DFT results

| formula | case | theory | remark | pseudocubic lattice parameter, shortest axis [Å] | second-longest pseudocubic lattice parameter [Å] | longest cell edge in the pseudocubic setting [Å] |
|---|---|---|---|---|---|---|
| t-phase ZrO2 (space group P42/nmc) with 6.25 cation% Ce | epitaxially strained to the (001) plane of the polar phase at -3% biaxial strain, in its own lowest-energy orientation, single Zr30Ce2O64 SQS | r2SCAN+rVV10 | not checked against measurements | 4.935 | 5.130 | 5.262 |
| monoclinic P21/c ZrO2 with 3.12% Si substitution on the cation sublattice and 3.12% uncompensated vacancies on the O sublattice | zero pressure, one Zr31SiO62 SQS | r2SCAN+rVV10 | not checked against measurements | 5.132 | 5.209 | 5.297 |
| monoclinic (P21/c) HfO2 with Be on 9.38% of the cation sites and compensating vacancies on 4.69% of the O sites | stress-free, one quasi-random Hf29Be3O61 cell | r2SCAN+rVV10 | not checked against measurements | 5.099 | 5.144 | 5.277 |
| In:Hf0.5Zr0.5O2 in the antipolar Pbca phase, 12.5 cation% In, with compensating V_O on 3.12% of O sites | zero pressure, one Hf14Zr14In4O62 SQS | r2SCAN+rVV10 | not checked against measurements | 5.050 | 5.069 | 5.237 |